Compound	Space group	System	Functional	Remark	Defect formation energy [eV]
Cu4Ni3	I4/mmm	neutral vacancy on the copper sublattice (V_Cu) (site 2 of 2), Ni-rich environment, 35 atoms per supercell	MACE-MPA-0 (machine-learned potential)	-	1.29
AlGa5N6	Pm	neutral vacancy on the nitrogen sublattice (V_N) (site 6 of 6), vs. pure elements, 24 atoms/cell	HSE06	doubtful: it includes the strain energy of another functional's geometry	3.93
Cu9Sc2Ca	C2/m	neutral copper-on-scandium antisite defect (Cu_Sc), vs. pure elements, 36 atoms/cell	PET-OMat-S (machine-learned potential)	-	0.75
Cs2N3Br	P4/mbm	neutral vacancy on the nitrogen sublattice (V_N) (2-fold site), vs. pure elements, 24 atoms/cell	r2SCAN	-	0.53
Y8CoIn3	P63mc	neutral Y vacancy (site 2 of 4), 24-atom cell, from the pure elements	PBEsol	-	2.32
HgCd2MgTe4	I-42m	neutral interstitial cadmium (Cd_i), vs. pure elements, 40 atoms/cell	PBEsol	-	1.61
HgCd2MgS4	Pm	neutral magnesium-on-cadmium antisite defect (Mg_Cd) (site 1 of 2), vs. pure elements, 32 atoms/cell	r2SCAN	-	-1.69
Cu3SrO4	P4/mmm	neutral copper-on-strontium antisite defect (Cu_Sr), vs. pure elements, 32 atoms/cell	PET-OMat-S (machine-learned potential)	-	5.99
AgCa2	Pnma	neutral interstitial calcium (Ca_i), Ca-rich environment, 24 atoms per supercell	r2SCAN	-	1.58
InAlP2	Aem2	neutral P vacancy (next to 2 Al and 2 In), 32-atom cell, from the pure elements	r2SCAN	-	3.61
GeSiC	P1	neutral H interstitial, 48-atom cell, from the pure elements	LDA	doubtful: it includes the strain energy of another functional's geometry	-0.01
TaInO4	Pnc2	neutral interstitial oxygen (O_i), vs. pure elements, 24 atoms/cell	LDA	doubtful: it includes the strain energy of another functional's geometry	1.24
Sn3Br2I4	P-3m1	neutral Li interstitial, 36-atom cell, from the pure elements	rVV10	-	-0.57
CuNi3Co2	P-3m1	neutral vacancy on the copper sublattice (V_Cu), vs. pure elements, 36 atoms/cell	MACE-MPA-0 (machine-learned potential)	-	1.47
BaMg6Ga4	P-6m2	neutral Mg vacancy (11-fold site), 33-atom cell, from the pure elements	SCAN+rVV10	doubtful: it includes the strain energy of another functional's geometry	1.34
CoTi3	Cmcm	neutral oxygen in an interstitial position (O_i), Co-rich environment, 24 atoms per supercell	GAM	doubtful: it includes the strain energy of another functional's geometry	-1.88
Ba3Sc2O7	I4/mmm	neutral Ba vacancy (9-fold site), 60-atom cell, from the pure elements	PBEsol	doubtful: a missing or small moment may come from starting with too little spin, or none	8.69
Al2Ga3Sr3	P2_1/m	neutral vacancy on the aluminum sublattice (V_Al), vs. pure elements, 32 atoms/cell	r2SCAN	-	1.50
AlIn2Sc5N8	P2/m	neutral scandium-on-indium antisite defect (Sc_In) (site 2 of 2), vs. pure elements, 32 atoms/cell	PBEsol	-	-4.51
Zn5Ag	P-62m	neutral vacancy on the zinc sublattice (V_Zn) (next to 2 Ag and 10 Zn), Zn-rich environment, 36 atoms per supercell	r²SCAN+rVV10	doubtful	0.36
CdSrCs2As2	P-4m2	neutral argon in an interstitial position (Ar_i), vs. pure elements, 48 atoms/cell	MS1	doubtful: it includes the strain energy of another functional's geometry	1.20
Al3Ga3As4Sb2	Pmm2	neutral interstitial aluminum (Al_i), vs. pure elements, 24 atoms/cell	r2SCAN	-	3.01
Zn3AuNi4	Pmma	neutral gold-on-zinc antisite defect (Au_Zn) (site 2 of 3), vs. pure elements, 32 atoms/cell	vdW-DF-cx	doubtful: it includes the strain energy of another functional's geometry	0.77
AuNb2C	R-3m	neutral vacancy on the niobium sublattice (V_Nb), vs. pure elements, 28 atoms/cell	PBEsol	-	3.96
Mg2RhSi	P63/mmc	neutral Rh vacancy, 32-atom cell, from the pure elements	PET-MAD-S 1.6 (machine-learned potential)	-	3.37
V2NiO6	C2/c	neutral vacancy on the vanadium sublattice (v_V), vs. pure elements, 36 atoms/cell	PBEsol	doubtful: the cell isn't fully relaxed	11.39
In5CuY	P4/mmm	neutral copper-on-indium antisite defect (Cu_In) (12-fold site), vs. pure elements, 28 atoms/cell	rMS-RPBEl	doubtful: it includes the strain energy of another functional's geometry	0.45
RhRb3F6	P-1	neutral interstitial rubidium (Rb_i), vs. pure elements, 30 atoms/cell	PBEsol	-	-0.12
ZnCu3Te4	P-43m	neutral copper-on-tellurium antisite defect (Cu_Te), vs. pure elements, 32 atoms/cell	HSE06	doubtful: it includes the strain energy of another functional's geometry	2.02
Sn2Zn3Pt2	P6_3/mmc	neutral vacancy on the platinum sublattice (V_Pt) (11-fold site), vs. pure elements, 42 atoms/cell	r2SCAN	-	2.25
Nb5TaC3	R3	neutral vacancy on the niobium sublattice (V_Nb) (site 3 of 3), vs. pure elements, 36 atoms/cell	PET-MAD-S 1.6 (machine-learned potential)	-	4.37
AuLaBaTe3	Cmcm	neutral vacancy on the gold sublattice (V_Au), vs. pure elements, 36 atoms/cell	r²SCAN+D3(BJ)	-	0.85